Simulation summary

Al₂PBi [I4̄2d], uniaxial [001] strain of -1.5% by PBEsol on HSE06 bands+SOC => μh along the stress axis at 300 K 753.3 cm²/Vs